Calculated properties

Q: What does HSE06 hybrid DFT give for the (11-20) surface of ZrNbCAs in P-3m1 (6.7 Å film)?
A: The calculated bandgap energy is 0.00 eV.

Task: estimate the DFT (PBEsol) result for Sc3HfZr2Ir6 in Cmmm, no. 65.
Answer: average volume per atom 16.8 Å^3/atom

Task: estimate the r2SCAN meta-GGA result for a Si substitutional on Ga (site 3 of 4) in ordered In0.2Ga0.8N in Cm, no. 8 (1-in-12 replacement).
Answer: substitutional energy -0.21 eV

Q: What does r²SCAN+rVV10 give for the (100) surface of BeCdSn2As4 in I-4 (5.8 Å film) (remark: doubtful: it includes the strain energy of another functional's geometry)?
A: The surface energy per unit area is 0.87 J m-2.

Task: estimate the TM result for the (010) surface plane of Ag2GeSTe2 in Cmc2_1, no. 36 (d_slab = 3.6 Å) (remark: doubtful: it includes the strain energy of another functional's geometry).
Answer: surface energy per unit area 0.26 J m-2

Task: estimate the MACE-MPA-0 (machine-learned potential) result for Hf5ZrO6 in P-6, no. 174.
Answer: Hill-averaged shear modulus G_H 48.14 GPa, modulus of elasticity (Hill average) 131.8 GPa, frequency of the highest optical mode at Γ in the computed cell 476.5 1/cm, ΔH_mix relative to ZrO (P-62m) and HfO (P-62m) -0.267 meV per atom, ν_VRH 0.369 and longitudinal wave speed c_L in a polycrystal 4.457 km/s

Q: What does PET-OMAD-S (machine-learned potential) give for a neutral Ni-site vacancy (site 1 of 3) in NbNi7 in P-6m2, no. 187 (niobium-rich, 24 atoms/cell)?
A: The ΔE_f is 1.58 eV.

Q: What does rVV10 give for a Zn substitutional on Bi (next to 3 S) in sulphotsumoite (Bi3Te2S) (1-in-18 replacement) (remark: doubtful)?
A: The substitutional energy is 0.16 eV.

Task: estimate the HSE06 hybrid DFT result for the (010) surface plane of ordered InP0.5As0.5 in Pmc2_1, no. 26 (d_slab = 7.3 Å).
Answer: surface energy per unit area 0.48 J m-2

Q: What does MS-B86bl give for the neutral F self-interstitial in RbNaPtF6 in P312, no. 149 (supercell size: 27 atoms)?
A: The total magnetization of the cell is 1 μB and the highest spin moment of any atom is 0.279 μB.

Q: What does r2SCAN meta-GGA give for the (010) surface plane of Zr2ZnSi in Amm2, no. 38 (d_slab = 7.6 Å)?
A: The work function Φ is 3.84 eV.

Q: What does DFT (PBEsol) give for the (110) surface plane of FePd4 in I4/m, no. 87 (d_slab = 4.3 Å)?
A: The DOS near E_F (about ±0.2 eV) is 1.244 states/eV per atom, the spin polarization near the Fermi level is -58.69 % and the highest spin moment of any atom is 3.308 μB.

Task: estimate the r²SCAN+SOC result for the (110) surface plane of Pt3Au in Pmmm, no. 47 (d_slab = 4.6 Å) (remark: doubtful).
Answer: DOS near E_F (about ±0.2 eV) 1.380 states/eV per atom

Q: What does r2SCAN meta-GGA give for a neutral S antisite on the Si site in Ba2SiS4 in Ama2, no. 40 (relative to the pure elements, supercell of 28 atoms)?
A: The ΔE_f is 4.51 eV.

Q: What does HSE06 hybrid DFT give for the (11-20) surface plane of Au2Sb in P6_3/mmc, no. 194 (d_slab = 10.4 Å) (remark: doubtful: it includes the strain energy of another functional's geometry)?
A: The surface energy per unit area is 0.74 J m-2.

Task: estimate the r2SCAN meta-GGA result for a (001) film of Pt6Ni2Al (about 8 Å thick (on the ordered crystal's own axes), with Pd for the outermost Pt) (remark: doubtful).
Answer: work function Φ 4.63 eV

Task: estimate the r2SCAN meta-GGA result for the (11-20) surface plane of LiBa2AgP2 in P-6m2, no. 187 (d_slab = 4.4 Å).
Answer: electron affinity (EA) 1.69 eV

Q: What does DFT (PBEsol) give for As substituting for Si in HfWSi in Pnma (1 in 8)?
A: The substitutional energy is 0.53 eV.

Task: estimate the HSE06 hybrid DFT result for ordered LaAl0.5In0.5Se2 in Pm, no. 6.
Answer: calculated bandgap energy 0.51 eV

Task: estimate the DFT (PBEsol) result for Hf3Zr2Ge3 in P6_3/mcm, no. 193.
Answer: DOS near E_F (about ±0.4 eV) 0.506 states/eV per atom

Q: What does HSE06 hybrid DFT give for Zr6RuTe2 in P-62m?
A: The calculated bandgap energy is 0.00 eV.

Q: What does SevenNet-l3i5 (machine-learned potential) give for the (100) surface plane of Mg3Rh2Zn4 in C2/m, no. 12 (d_slab = 16.6 Å)?
A: The surface energy per unit area is 1.13 J m-2.

Q: What does HSE06 hybrid DFT give for InBiS2 in R-3m?
A: The calculated bandgap energy is 0.00 eV.

Task: estimate the r2SCAN meta-GGA result for TiNb3Co4Si4 in Pm, no. 6.
Answer: DOS near E_F (about ±0.4 eV) 0.516 states/eV per atom and ΔH_mix relative to NbCoSi (R-3m) and TiCoSi (R-3m) -2.668 meV per atom

Q: What does r2SCAN meta-GGA give for a Mn substitutional on Mg in Mg3Pd2AuGa3 in P-62m, no. 189 (1-in-9 replacement)?
A: The unit cell dimension a is 7.362 Å, the unit-cell parameter c is 3.186 Å, the mean distance between the dopant and its 13 nearest neighbours is 2.909 Å and the change in average atomic volume is -0.754 %.

Task: estimate the r²SCAN+SOC result for the (110) surface plane of CsBiN in C2/m, no. 12 (d_slab = 9.2 Å) (remark: doubtful).
Answer: DOS near E_F (about ±0.2 eV) 0.486 states/eV per atom

Task: estimate the DFT (PBEsol) result for a neutral N interstitial in Ba2S in P4/nmm (24-atom cell, Ba-rich).
Answer: ΔE_f -1.52 eV

Q: What does vdW-DF2 give for RuCo2Ni2Al5 in Amm2?
A: The DOS near E_F (about ±0.2 eV) is 0.512 states/eV per atom, the spin polarization near the Fermi level is 5.12 % and the highest spin moment of any atom is 0.273 μB.

Task: estimate the DFT (PBEsol) result for the (010) surface plane of Sc5TiAs6 in C2/m, no. 12 (d_slab = 5.7 Å).
Answer: calculated bandgap energy 0.00 eV

Task: estimate the r2SCAN meta-GGA result for Ti5AlSb2 in I4/mcm, no. 140.
Answer: average volume per atom 17.8 Å^3/atom

Q: What does HSE06 hybrid DFT give for the (010) surface plane of Cd3SSeTe in Cc, no. 9 (d_slab = 3.8 Å)?
A: The VBM depth below vacuum is 6.08 eV.

Task: estimate the r2SCAN meta-GGA result for a Cd substitutional on Zn in AgCuZnGeTe4 in I-4, no. 82 (1-in-5 replacement).
Answer: unit cell dimension a 6.164 Å, unit-cell parameter c 12.28 Å, mean distance between the dopant and its 4 nearest neighbours 2.848 Å and change in average atomic volume 1.062 %